According to ωB97M-V//ωB97X-D3(BJ), the gas-phase protolysis WOF3I + HI → WOF2I2 + HF has a transmission coefficient κ (Eckart tunneling, highest TS, 100 °C) of 1.3, a transmission coefficient κ (Eckart tunneling, highest TS, 200 °C) of 1.2, a transmission coefficient κ (Eckart tunneling, highest TS, 300 °C) of 1.1 and a transmission coefficient κ (Eckart tunneling, highest TS, 400 °C) of 1.1.
According to ωB97M-V//ωB97X-D3(BJ), the gas-phase reaction HfCl3F + HF → HfCl2F2 + HCl has a transmission coefficient κ (Eckart tunneling, highest TS, 100 °C) of 1, a transmission coefficient κ (Eckart tunneling, highest TS, 200 °C) of 1, a transmission coefficient κ (Eckart tunneling, highest TS, 300 °C) of 1 and a transmission coefficient κ (Eckart tunneling, highest TS, 400 °C) of 1.
According to ωB97M-V//ωB97X-D3(BJ), the addition channel of the gas-phase WOCl4 + HBr reaction leading to W(OH)BrCl4 has a transmission coefficient κ (Eckart tunneling, highest TS, 100 °C) of 3.9, a transmission coefficient κ (Eckart tunneling, highest TS, 200 °C) of 2.2, a transmission coefficient κ (Eckart tunneling, highest TS, 300 °C) of 1.7 and a transmission coefficient κ (Eckart tunneling, highest TS, 400 °C) of 1.5.
According to ωB97M-V//ωB97X-D3(BJ), the gas-phase ligand exchange Mo(C2H5)Cl3 + Zn(C2H5)2 → Mo(C2H5)2Cl2 + Zn(C2H5)Cl has a transmission coefficient κ (Eckart tunneling, highest TS, 100 °C) of 1, a transmission coefficient κ (Eckart tunneling, highest TS, 200 °C) of 1, a transmission coefficient κ (Eckart tunneling, highest TS, 300 °C) of 1 and a transmission coefficient κ (Eckart tunneling, highest TS, 400 °C) of 1.
According to ωB97M-V//ωB97X-D3(BJ), the gas-phase ligand exchange Cu(hfac)(cod) + BH3 → CuH(cod) + BH2OC(CF3)(CHC(CF3)(O)) (cod: 1,5-cyclooctadiene, hfac: hexafluoroacetylacetonate) has a transmission coefficient κ (Eckart tunneling, highest TS, 100 °C) of 1, a transmission coefficient κ (Eckart tunneling, highest TS, 200 °C) of 1, a transmission coefficient κ (Eckart tunneling, highest TS, 300 °C) of 1 and a transmission coefficient κ (Eckart tunneling, highest TS, 400 °C) of 1.
At the ωB97M-V//ωB97X-D3(BJ) level, the gas-phase ligand exchange Cu(acac)2 + SiH(CH3)3 → CuH(acac) + Si(CH3)3(OC(CH3)(CHC(CH3)(O))) (acac: acetylacetonate) shows a transmission coefficient κ (Eckart tunneling, highest TS, 100 °C) of 1, a transmission coefficient κ (Eckart tunneling, highest TS, 200 °C) of 1, a transmission coefficient κ (Eckart tunneling, highest TS, 300 °C) of 1 and a transmission coefficient κ (Eckart tunneling, highest TS, 400 °C) of 1.
At the ωB97M-V//ωB97X-D3(BJ) level, gas-phase SiH2Cl2 activation by Pt(CH3)2(CO) through oxidative addition to yield Pt(SiH2Cl)(CH3)2Cl(CO) shows a transmission coefficient κ (Eckart tunneling, highest TS, 100 °C) of 1, a transmission coefficient κ (Eckart tunneling, highest TS, 200 °C) of 1, a transmission coefficient κ (Eckart tunneling, highest TS, 300 °C) of 1 and a transmission coefficient κ (Eckart tunneling, highest TS, 400 °C) of 1.
At the ωB97M-V//ωB97X-D3(BJ) level, AlH(CH3)2 + BBr3 → AlH(CH3)Br + BBr2CH3 (gas-phase ligand exchange) shows a transmission coefficient κ (Eckart tunneling, highest TS, 100 °C) of 1, a transmission coefficient κ (Eckart tunneling, highest TS, 200 °C) of 1, a transmission coefficient κ (Eckart tunneling, highest TS, 300 °C) of 1 and a transmission coefficient κ (Eckart tunneling, highest TS, 400 °C) of 1.
According to ωB97M-V//ωB97X-D3(BJ), the gas-phase reaction Ni(dmap)2 + CH3 → Ni(CH3N(CH3)CH2CH(CH2)O)(dmap) + CH4 (dmap: 1-dimethylamino-2-propoxide) has a transmission coefficient κ (Eckart tunneling, highest TS, 100 °C) of 12, a transmission coefficient κ (Eckart tunneling, highest TS, 200 °C) of 4.2, a transmission coefficient κ (Eckart tunneling, highest TS, 300 °C) of 2.6 and a transmission coefficient κ (Eckart tunneling, highest TS, 400 °C) of 2.
At the ωB97M-V//ωB97X-D3(BJ) level, the gas-phase protolysis MnCp2 + CH3SH → Mn(CH3S)Cp + CpH shows a transmission coefficient κ (Eckart tunneling, highest TS, 100 °C) of 0.74, a transmission coefficient κ (Eckart tunneling, highest TS, 200 °C) of 0.76, a transmission coefficient κ (Eckart tunneling, highest TS, 300 °C) of 0.79 and a transmission coefficient κ (Eckart tunneling, highest TS, 400 °C) of 0.80.
At the ωB97M-V//ωB97X-D3(BJ) level, the gas-phase protolysis TiBr2Cl2 + HCl → TiBrCl3 + HBr shows a transmission coefficient κ (Eckart tunneling, highest TS, 100 °C) of 1.2, a transmission coefficient κ (Eckart tunneling, highest TS, 200 °C) of 1.1, a transmission coefficient κ (Eckart tunneling, highest TS, 300 °C) of 1.1 and a transmission coefficient κ (Eckart tunneling, highest TS, 400 °C) of 1.
According to ωB97M-V//ωB97X-D3(BJ), HfI4 + SiCl4 → HfClI3 + SiCl3I (gas-phase ligand exchange) has a transmission coefficient κ (Eckart tunneling, highest TS, 100 °C) of 1, a transmission coefficient κ (Eckart tunneling, highest TS, 200 °C) of 1, a transmission coefficient κ (Eckart tunneling, highest TS, 300 °C) of 1 and a transmission coefficient κ (Eckart tunneling, highest TS, 400 °C) of 1.
According to ωB97M-V//ωB97X-D3(BJ), the addition channel of the gas-phase WO2Cl2 + HF reaction leading to WO(OH)Cl2F has a transmission coefficient κ (Eckart tunneling, highest TS, 100 °C) of 2, a transmission coefficient κ (Eckart tunneling, highest TS, 200 °C) of 1.5, a transmission coefficient κ (Eckart tunneling, highest TS, 300 °C) of 1.3 and a transmission coefficient κ (Eckart tunneling, highest TS, 400 °C) of 1.2.
According to ωB97M-V//ωB97X-D3(BJ) (ωB97X-V for some structures), MoBr4 + Al(CH3)3 → Mo(CH3)Br3 + Al(CH3)2Br (gas-phase ligand exchange) has a transmission coefficient κ (Eckart tunneling, highest TS, 100 °C) of 1, a transmission coefficient κ (Eckart tunneling, highest TS, 200 °C) of 1, a transmission coefficient κ (Eckart tunneling, highest TS, 300 °C) of 1 and a transmission coefficient κ (Eckart tunneling, highest TS, 400 °C) of 1.
At the ωB97M-V//ωB97X-D3(BJ) level, the insertion reaction SiHCl3 + GeH2 → GeH3SiCl3 in the gas phase shows a transmission coefficient κ (Eckart tunneling, highest TS, 100 °C) of 1, a transmission coefficient κ (Eckart tunneling, highest TS, 200 °C) of 1, a transmission coefficient κ (Eckart tunneling, highest TS, 300 °C) of 1 and a transmission coefficient κ (Eckart tunneling, highest TS, 400 °C) of 1.
According to ωB97M-V//ωB97X-D3(BJ), the gas-phase abstraction Ni(Me-amd)2 + CH3 → Ni(CH3NC(CH2)NCH3)(Me-amd) + CH4 (Me-amd: N,N'-dimethylacetamidinate) has a transmission coefficient κ (Eckart tunneling, highest TS, 100 °C) of 9.6, a transmission coefficient κ (Eckart tunneling, highest TS, 200 °C) of 3.7, a transmission coefficient κ (Eckart tunneling, highest TS, 300 °C) of 2.4 and a transmission coefficient κ (Eckart tunneling, highest TS, 400 °C) of 1.9.